[r2SCAN+rVV10] polar orthorhombic HfO₂ (space group Pca2_1) with 6.25% of the cations replaced by Y and 6.25% by P, stress-free, Hf₂₈Y₂P₂O₆₄ SQS supercell, one configuration: average transverse effective charge Z*T of Y = 4.02 e, average transverse effective charge Z*T of Hf = 5.16 e, average transverse effective charge Z*T of P = 3.98 e, average transverse effective charge Z*T of O = -2.51 e